Simulation summary

PBEsol+DMFT run on GaCrMgS₄ (Imma) finished: maximum long-time d-shell magnetic moment in the paramagnetic phase = 3.167 μB, highest instantaneous on-site magnetic moment of the d electrons = 3.369 μB
PBEsol+DMFT run on θ-MnN (I4/mmm), Cd substituting for Mn, 1 in 16 finished: maximum long-time d-shell magnetic moment in the paramagnetic phase = 3.823 μB, highest instantaneous on-site magnetic moment of the d electrons = 3.983 μB
PBEsol+DMFT run on GaCoMo (I4mm), V_Co⁰ defect, calculated in a cell of 27 atoms finished: maximum long-time d-shell magnetic moment in the paramagnetic phase = 0.294 μB, highest instantaneous on-site magnetic moment of the d electrons = 1.763 μB
PBEsol+DMFT run on NiAl2O4 (I41/amd) finished: maximum long-time d-shell magnetic moment in the paramagnetic phase = 1.935 μB, highest instantaneous on-site magnetic moment of the d electrons = 1.954 μB
PBEsol+DMFT run on CoAuAgSn2 (P3m1), (11-20) surface, 4.3 Å film finished: maximum long-time d-shell magnetic moment in the paramagnetic phase = 0.768 μB, highest instantaneous on-site magnetic moment of the d electrons = 1.550 μB, quasiparticle mass enhancement factor m*/mb = 2.043
PBEsol+DMFT run on CrPt6In (P4/mmm), Pb substituting for In, 1 in 4 finished: maximum long-time d-shell magnetic moment in the paramagnetic phase = 3.558 μB, highest instantaneous on-site magnetic moment of the d electrons = 3.794 μB
PBEsol+DMFT run on kutnohorite MnCaC₂O₆ finished: maximum long-time d-shell magnetic moment in the paramagnetic phase = 4.854 μB, highest instantaneous on-site magnetic moment of the d electrons = 4.869 μB
PBEsol+DMFT run on HfFe4Ge6 (I-42m), (001) surface, 8.6 Å film finished: maximum long-time d-shell magnetic moment in the paramagnetic phase = 0.870 μB, highest instantaneous on-site magnetic moment of the d electrons = 1.963 μB, quasiparticle mass enhancement factor m*/mb = 1.732
PBEsol+DMFT run on In₅FeY (Pmmm), Hf_Y defect, 1 in every 4 substituted finished: maximum long-time d-shell magnetic moment in the paramagnetic phase = 0.980 μB, highest instantaneous on-site magnetic moment of the d electrons = 1.967 μB
PBEsol+DMFT run on Co₄MnTi (F4̄3m), Al_Co defect, 1 in every 16 substituted finished: maximum long-time d-shell magnetic moment in the paramagnetic phase = 3.620 μB, highest instantaneous on-site magnetic moment of the d electrons = 3.764 μB
PBEsol+DMFT run on MnCu₂AgSe₄ (I4̄2m), Cd_Ag defect, 1 in every 4 substituted finished: maximum long-time d-shell magnetic moment in the paramagnetic phase = 3.222 μB, highest instantaneous on-site magnetic moment of the d electrons = 3.498 μB
PBEsol+DMFT run on CoScP(010) slab (Pnma), thickness t = 5.6 Å finished: maximum long-time d-shell magnetic moment in the paramagnetic phase = 0.261 μB, highest instantaneous on-site magnetic moment of the d electrons = 1.417 μB, quasiparticle mass enhancement factor m*/mb = 1.350
PBEsol+DMFT run on AlPd₈Fe₂ (C2/m) finished: maximum long-time d-shell magnetic moment in the paramagnetic phase = 2.929 μB, highest instantaneous on-site magnetic moment of the d electrons = 3.043 μB
PBEsol+DMFT run on TlVF₂, thin film exposing the (112̄0) face, around 10 Å in thickness, indices relative to the ordered structure's axes, outermost Tl exchanged for In finished: maximum long-time d-shell magnetic moment in the paramagnetic phase = 2.987 μB, highest instantaneous on-site magnetic moment of the d electrons = 3.016 μB
PBEsol+DMFT run on NbWHfC₃ (P3m1) finished: maximum long-time d-shell magnetic moment in the paramagnetic phase = 0.078 μB, highest instantaneous on-site magnetic moment of the d electrons = 1.651 μB
PBEsol+DMFT run on CoNi5 (P2/m), (001) surface, 18.0 Å film finished: maximum long-time d-shell magnetic moment in the paramagnetic phase = 1.229 μB, highest instantaneous on-site magnetic moment of the d electrons = 1.737 μB, quasiparticle mass enhancement factor m*/mb = 2.611
PBEsol+DMFT run on AgPdF₄ (P2₁/c) finished: maximum long-time d-shell magnetic moment in the paramagnetic phase = 1.604 μB, highest instantaneous on-site magnetic moment of the d electrons = 1.728 μB
PBEsol+DMFT run on AgSrO₂ (P4/mmm), Cu_Ag defect, 1 in every 8 substituted finished: maximum long-time d-shell magnetic moment in the paramagnetic phase = 0.009 μB, highest instantaneous on-site magnetic moment of the d electrons = 0.368 μB
PBEsol+DMFT run on C14 Co₂Nb (P6₃/mmc) finished: maximum long-time d-shell magnetic moment in the paramagnetic phase = 0.399 μB, highest instantaneous on-site magnetic moment of the d electrons = 1.766 μB
PBEsol+DMFT run on NiCo₃(111) slab (Pm3̄m), thickness t = 4.0 Å finished: maximum long-time d-shell magnetic moment in the paramagnetic phase = 1.058 μB, highest instantaneous on-site magnetic moment of the d electrons = 1.697 μB, quasiparticle mass enhancement factor m*/mb = 2.762
PBEsol+DMFT run on PtCo₂Ni₂Fe₁₁ (P4/mmm), pair arrangement: intermediate finished: maximum long-time d-shell magnetic moment in the paramagnetic phase = 2.216 μB, highest instantaneous on-site magnetic moment of the d electrons = 2.566 μB
PBEsol+DMFT run on Ru2CoCu2Al5 (P4mm) finished: maximum long-time d-shell magnetic moment in the paramagnetic phase = 0.213 μB, highest instantaneous on-site magnetic moment of the d electrons = 1.373 μB
PBEsol+DMFT run on Zn₆Fe₆Hf (C2/m) finished: maximum long-time d-shell magnetic moment in the paramagnetic phase = 1.544 μB, highest instantaneous on-site magnetic moment of the d electrons = 2.215 μB
PBEsol+DMFT run on CoPt2Ni (R-3m) finished: maximum long-time d-shell magnetic moment in the paramagnetic phase = 1.658 μB, highest instantaneous on-site magnetic moment of the d electrons = 1.921 μB, quasiparticle mass enhancement factor m*/mb = 3.963
PBEsol+DMFT run on V₂Ni₃O₈ (Cmce), Ir_V defect, 1 in every 4 substituted finished: maximum long-time d-shell magnetic moment in the paramagnetic phase = 1.845 μB, highest instantaneous on-site magnetic moment of the d electrons = 1.894 μB
PBEsol+DMFT run on CuFe₃Sb₄Te₄ (Pm) (remark: not the ground state) finished: maximum long-time d-shell magnetic moment in the paramagnetic phase = 2.463 μB, highest instantaneous on-site magnetic moment of the d electrons = 2.629 μB
PBEsol+DMFT run on gamma-Ni₂SiO₄, As_Si defect, 1 in every 8 substituted finished: maximum long-time d-shell magnetic moment in the paramagnetic phase = 1.881 μB, highest instantaneous on-site magnetic moment of the d electrons = 1.912 μB
PBEsol+DMFT run on RhAgF₄ (Cmmm), Pd_Rh defect, Pd doping level: 25% finished: maximum long-time d-shell magnetic moment in the paramagnetic phase = 1.766 μB, highest instantaneous on-site magnetic moment of the d electrons = 1.830 μB
PBEsol+DMFT run on Al₃ZnCo₂(110) slab (P4/mmm), thickness t = 6.1 Å finished: maximum long-time d-shell magnetic moment in the paramagnetic phase = 0.470 μB, highest instantaneous on-site magnetic moment of the d electrons = 1.405 μB, quasiparticle mass enhancement factor m*/mb = 1.708
PBEsol+DMFT run on TlNiO3 (Pnma) finished: maximum long-time d-shell magnetic moment in the paramagnetic phase = 0.658 μB, highest instantaneous on-site magnetic moment of the d electrons = 1.390 μB, quasiparticle mass enhancement factor m*/mb = 2.700
PBEsol+DMFT run on MoAs₂ (P2₁) finished: maximum long-time d-shell magnetic moment in the paramagnetic phase = 0.056 μB, highest instantaneous on-site magnetic moment of the d electrons = 1.733 μB, quasiparticle mass enhancement factor m*/mb = 1.110
PBEsol+DMFT run on In₇Rh₄Y₃ (P1̄) finished: maximum long-time d-shell magnetic moment in the paramagnetic phase = 0.035 μB, highest instantaneous on-site magnetic moment of the d electrons = 1.146 μB